tetragonal Cd-Ag-Pt-In compound CdAgPt2In2 (space group P-4m2) by r²SCAN+SOC -> DOS within ~0.2 eV of EF 0.426 states/eV per atom
orthorhombic C2N2 (space group Pbca), under 3 GPa by r²SCAN+D3(BJ) -> volume 13.2 A^3/atom
AgInSn2 (space group P4/mmm) by hybrid DFT (HSE06) -> softest optical mode frequency at q = 0 (negative if unstable) 31.96 cm^-1
Sc2AuAl (space group P4/mmm) by PET-OMat-S (machine-learned potential) -> E_f -0.62 eV/atom
orthorhombic Ta2W3C5 (tantalum tungsten carbide) (space group Amm2) by MACE-MPA-0 (machine-learned potential) -> softest optical mode frequency at q = 0 (negative if unstable) 109.7 cm^-1
tetragonal Fe-Pt-Hg compound FePt2Hg (space group P4/mmm) by SOGGA -> softest optical mode frequency at q = 0 (negative if unstable) 66.29 cm^-1
ScNi2P2 (space group P-3m1) by r²SCAN+rVV10 -> DOS within ~0.2 eV of EF 0.768 states/eV per atom
KIBr2 (space group P63/mmc) by WC -> E_f -1.09 eV/atom